DFT results

aqueous cleavage of the Zn-O bond of Zn(OH)(H2O)2-OSn(OH)3 (a cluster model of an oxide of In, Ga, Zn or Sn, such as IGZO or ITO) by acid hydrolysis with H3O⁺, reactants plus 3 explicit H2O, etchant conc. 1 M, hydrolysis route by PBE0-D3(BJ)/SMD//B3LYP-D4 (remark: this method missed its lab check; the change with temperature is unreliable; a structure keeps a stray imaginary mode; the metal has fewer neighbors than in many solids, so may react far more easily than its film; the metal may hold too few waters; ωB97M-V's barriers on metals are below measured ones; forms with a further bridge, which can be much lower, were left out) → common logarithm of the transition-state theory (TST) rate per bond per second in 1 molar etchant at 80 °C 8.0, common logarithm of the transition-state theory (TST) rate per bond per second in 1 molar etchant at 160 °C 8.5
aqueous cleavage of the Ge-Ge bond of Ge(GeH3)(OH)2-GeH3 (a cluster model of germanium) by HF with HCl, reactants plus 3 explicit H2O, preformed etchant complex conc. 1 M, associative mechanism by PBE0-D3(BJ)/SMD//B3LYP-D4 (remark: this method missed its lab check; the change with temperature is unreliable; ωB97M-V's barriers for Ge and SiGe are far above those from measured etch rates) → log₁₀(k_TST/s⁻¹) per bond (80 °C, [preassociated etchant] = 1 M) -9.2
wet-etch reaction in which HF in water breaks the Si-Si bond of silicon modeled as a SiH(OH)2-SiH3 cluster, explicit solvation by 3 further H2O, 1 mol dm⁻³ etchant, by an associative mechanism by r2SCAN-D4/SMD//B3LYP-D4 (remark: this method missed its lab check; the change with temperature is unreliable) → common logarithm of the transition-state theory (TST) rate per bond per second in 1 molar etchant at 80 °C 2.0
rupture of the Si–O bond of Si(OH)3-OSi(OH)3 (a molecular model of SiO2) on water attack assisted by 1,2-diaminoethane in aqueous medium, explicit solvation by 3 further H2O, 1 mol dm⁻³ etchant, by an associative mechanism by r2SCAN-D4/SMD//B3LYP-D4 (remark: this method missed its lab check; the change with temperature is unreliable) → common logarithm of the transition-state theory (TST) rate per bond per second in 1 molar etchant at 80 °C 5.5
aqueous VO(OH)2-OVO(OH)2 + HF + H3O⁺ reaction (V–O cleavage, V2O5 cluster model), 3 extra explicit H2O, [preassociated etchant] = 1 M, via initial coordination of the entering group to the metal by ωB97M-V/C-PCM//B3LYP-D4 (remark: this method missed its lab check; the change with temperature is unreliable; the metal has fewer neighbors than in many solids, so may react far more easily than its film; the metal may hold too few waters; ωB97M-V's barriers on metals are below measured ones; forms with a further bridge, which can be much lower, were left out) → log₁₀(k_TST/s⁻¹) per bond (80 °C, [preassociated etchant] = 1 M) 2.7
aqueous cleavage of the Sn-O bond of Sn(OH)3-OIn(OH)2(H2O) (a cluster model of an oxide of In, Ga, Zn or Sn, such as IGZO or ITO) by HF, 3 additional explicit H₂O, etchant at 1 mol L⁻¹, path starting with binding of the new group at the metal center by PBE0-D3(BJ)/SMD//B3LYP-D4 (remark: this method missed its lab check; the change with temperature is unreliable; the metal has fewer neighbors than in many solids, so may react far more easily than its film; the metal may hold too few waters; ωB97M-V's barriers on metals are below measured ones; forms with a further bridge, which can be much lower, were left out) → common logarithm of the transition-state theory (TST) rate per bond per second in 1 molar etchant at 80 °C 5.5
Ge-Si bond breaking by H2O in the water-solvated GeH(OH)2-SiH3 cluster model of SiGe, model with 3 extra explicit waters, reacting directly in pure water without forming an adduct by DLPNO-CCSD(T)/CBS//B3LYP-D4 plus ωB97M-V/SMD solvation (remark: this method missed its lab check; the change with temperature is unreliable; ωB97M-V's barriers for Ge and SiGe are far above those from measured etch rates) → log10 k (Eyring, per bond, k in s⁻¹, 80 °C, pure water) -15.2, log10 k (Eyring, per bond, k in s⁻¹, 160 °C, pure water) -11.7
the aqueous cleavage of the Si-H bond of Si(OSiH3)3-H (a cluster model of silicon's native oxide) by water (helped by NH3), 3 further explicit waters, etchant at 1 mol/L, associative path by r2SCAN-D4/SMD//B3LYP-D4 (remark: this method missed its lab check; the change with temperature is unreliable) → common logarithm of the transition-state theory (TST) rate per bond per second in 1 molar etchant at 80 °C 2.3
aqueous cleavage of the Si-C bond of Si(OH)3-C2H5 (a cluster model of a low-k film, as made or after a plasma) by water, 3 further explicit waters, in pure water, dissociative path by DLPNO-CCSD(T)/CBS//B3LYP-D4 plus ωB97M-V/SMD solvation (remark: this method missed its lab check; the change with temperature is unreliable) → log10 k (Eyring, per bond, k in s⁻¹, 80 °C, pure water) -20.8, log10 k (Eyring, per bond, k in s⁻¹, 160 °C, pure water) -16.2
the aqueous cleavage of the Si-N bond of Si(NH2)3-N(SiH3)2 (a cluster model of silicon nitride) by water (helped by H3PO4), 3 further explicit waters, etchant at 1 mol/L, associative path by r2SCAN-D4/SMD//B3LYP-D4 (remark: this method missed its lab check; the change with temperature is unreliable; probably overstates the barrier, as another protonated group would leave first; ωB97M-V's Si-N barriers are far below those from measured etch rates) → common logarithm of the transition-state theory (TST) rate per bond per second in 1 molar etchant at 80 °C -0.4, common logarithm of the transition-state theory (TST) rate per bond per second in 1 molar etchant at 160 °C 2.2
the aqueous cleavage of the Si-N bond of Si(NHSiH3)3-NH2 (a cluster model of silicon nitride) by water, 3 further explicit waters, in pure water, associative path by DLPNO-CCSD(T)/CBS//B3LYP-D4 plus ωB97M-V/SMD solvation (remark: this method missed its lab check; the change with temperature is unreliable; ωB97M-V's Si-N barriers are far below those from measured etch rates) → log10 k (Eyring, per bond, k in s⁻¹, 80 °C, pure water) -3.0, log10 k (Eyring, per bond, k in s⁻¹, 160 °C, pure water) -1.8
aqueous-phase oxidation by the HO2⁻ anion of the Si–H bond in SiGe modeled as a Si(GeH3)(SiH3)(OH)–H cluster, with 3 extra water molecules treated explicitly, 1 mol L⁻¹ etchant, oxidation via a multistep mechanism by PBE0-D3(BJ)/SMD//B3LYP-D4 (remark: this method missed its lab check; the change with temperature is unreliable) → common logarithm of the transition-state theory (TST) rate per bond per second in 1 molar etchant at 80 °C 4.5
aqueous Ge-S scission with HF as the etching species (GeH2(OH)-SGeH3 cluster for GeS2), explicit solvation by 3 further H2O, 1 mol dm⁻³ etchant, by an associative mechanism by r2SCAN-D4/SMD//B3LYP-D4 (remark: this method missed its lab check; the change with temperature is unreliable) → common logarithm of the transition-state theory (TST) rate per bond per second in 1 molar etchant at 80 °C 2.4
Si–C bond-breaking reaction of Si(OH)3-CH2SiH3 (a cluster modeling SiC or SiCO) with OH⁻ in water, 1 further explicit water, etchant at 1 mol/L, associative path by r2SCAN-D4/SMD//B3LYP-D4 (remark: this method missed its lab check; the change with temperature is unreliable; with so few waters the separated reactants lie too high, so the etchant seems too reactive) → common logarithm of the transition-state theory (TST) rate per bond per second in 1 molar etchant at 80 °C -0.5
the aqueous cleavage of the Si-O bond of Si(OH)2(O⁻)-OSiH3 (a cluster model of SiO2 in an alkali) by HF2⁻, 3 further explicit waters, etchant at 1 mol/L, associative path by LC-ωPBE-D3(BJ)/SMD//B3LYP-D4 (remark: this method missed its lab check; the change with temperature is unreliable; continuum solvation is poor at so high a charge) → common logarithm of the transition-state theory (TST) rate per bond per second in 1 molar etchant at 80 °C 3.2
wet chemical oxidation of the Si-Si bond of Si(SiH3)2(OH)-SiH3 (Si cluster model) with aqueous H2O2, no further explicit waters, etchant at 1 mol/L, one-step oxidation by DLPNO-CCSD(T)/CBS//B3LYP-D4 plus ωB97M-V/SMD solvation (remark: this method missed its lab check; the change with temperature is unreliable; a closed shell was kept, though an open one is lower) → common logarithm of the transition-state theory (TST) rate per bond per second in 1 molar etchant at 80 °C -6.9